Simulation summary

optB86b-vdW run on TiSnSSe₃ (Pm) finished: DOS within ~0.2 eV of EF = 0.270 states/eV per atom
HSE06+D3(BJ) run on TaZrHfTe₆ (R3) (remark: doubtful: it includes the strain energy of another functional's geometry) finished: enthalpy of formation = -0.8 eV/atom